With r2SCAN+rVV10, we obtain for one N2 molecule in amorphous ZrO2 (at one cell's lowest site, centred 2.01 Å from the nearest atom of the undisturbed glass, closest contact N to Zr 2.41 Å, at rest) (remark: a learned potential made the glass; for the intact gas, which may also react with the glass) a highest harmonic frequency of the guest (host atoms fixed) of 2440 cm⁻¹, a guest harm. vib. freq. (2nd highest, glass fixed) of 370 cm⁻¹, a 3rd largest harmonic wavenumber of the guest species with the host immobilized of 340 cm⁻¹, a 4th highest harmonic frequency from the guest-only partial Hessian of 300 cm⁻¹, a 5th highest harmonic frequency from the guest-only partial Hessian of 220 cm⁻¹ and a 6th highest harmonic frequency from the guest-only partial Hessian of 210 cm⁻¹. With HSE06, we obtain for Cl on O's site next to a vacancy of O in alpha-quartz GeO2 (P3121) (in the lowest form on its migration path) (remark: a rival form or path lies close; not checked against measurements) an Ω_rel for q = +1 with E_F at the valence-band maximum of -1.9 Å^3 and a relaxation volume in charge state +1 with the Fermi level at the conduction band minimum of 7.1 Å^3. With r2SCAN, we obtain for N on O's site in amorphous In-Ga-Zn oxide (In:Ga:Zn = 1:4:1) (at an O site originally bonded to Ga at 1.81 Å, Ga at 1.87 Å, Zn at 1.94 Å) (remark: a learned potential made the glass; not checked against measurements, and a related check on crystals missed; the RPA puts such levels lower in energy; one site in one model) a (+1/−1) thermodynamic transition level below the conduction band edge of 0.96 eV. Calculations on the reaction N-H* + Hf(OiPr)4 → N-Hf(OiPr)3* + iPrOH (Hf(OiPr)4 = tetraisopropoxohafnium) at a full inhibitor layer of acetic acid (bound by AcOH + NH2* → C2H3O2* + NH3; 4.3 per nm²), less one molecule per cell, on amorphous Si3N4 with 4.3 NH2 and 4.3 NH per nm² (1.16 nm² cell, gas at 10 Pa) with transition-state theory on rev-vdW-DF2//r2SCAN+rVV10 (remark: not checked against measurements; crowded by its periodic images; its edge-sharing tetrahedra may be unusually reactive; one patch of a glass that a learned potential made; the slab has a lower form; with estimated vibrations) yield an Arrhenius activation energy E_a with the adsorbed state as initial state, T = 250 °C of 1.17 eV and a log10[k(250 °C)/s⁻¹] for the adsorbed precursor state reacting of 1.8.